Calculated properties

Q: What does r²SCAN+SOC give for MoWSi₂C₄ (P3m1)?
A: The near-Fermi-level density of states (DOS, window half-width ≈ 0.2 eV) is 0.410 states/eV per atom.

Q: What does r²SCAN-L give for intermetallic Ni₂Ga (I4/mcm) (pressure: 8 GPa)?
A: The near-Fermi-level density of states (DOS, window half-width ≈ 0.2 eV) is 0.707 states/eV per atom.

Task: estimate the DFT-LDA result for Ga₃NPSb (P3m1) (pressure: 8 GPa) (remark: doubtful).
Answer: near-Fermi-level density of states (DOS, window half-width ≈ 0.2 eV) 0.215 states/eV per atom

Q: What does DFT (PBEsol) give for intermetallic TiCu₂Al (Fm3̄m)?
A: The near-Fermi-level density of states (DOS, window half-width ≈ 0.2 eV) is 0.417 states/eV per atom and the average electron speed at the Fermi level is 5.055 10⁵ m/s.

Task: estimate the DFT (PBEsol) result for intermetallic Ni₂CuAl₄ (I4/mmm) (same cell size and shape as Ni₂CuZn₄).
Answer: near-Fermi-level density of states (DOS, window half-width ≈ 0.2 eV) 0.342 states/eV per atom and largest on-site spin moment 0.000 μ_B

Q: What does DFT (PBEsol) give for RhPdCuAl (F-43m) (at 6 GPa)?
A: The near-Fermi-level density of states (DOS, window half-width ≈ 0.2 eV) is 0.274 states/eV per atom and the average electron speed at the Fermi level is 6.301 10⁵ m/s.

Task: estimate the DFT (PBEsol) result for the barium silver platinum silicide BaAg₂PtSi (I4mm).
Answer: near-Fermi-level density of states (DOS, window half-width ≈ 0.2 eV) 0.516 states/eV per atom, orientationally averaged unscreened plasma frequency 4.396 eV, bare in-plane plasma frequency ωp,ab 4.369 eV, ωp ∥ c 4.447 eV, ρ0λ averaged over transport directions 14.66 10⁻¹⁶ Ω m² and resistivity–mean free path product in the basal plane 14.57 10⁻¹⁶ Ω m²

Task: estimate the vdW-DF result for MnFeZn4 (P4/mmm) (+0.8% uniaxial strain along [100]).
Answer: near-Fermi-level density of states (DOS, window half-width ≈ 0.2 eV) 0.546 states/eV per atom, spin polarization near EF -28.89 % and largest on-site spin moment 3.083 μ_B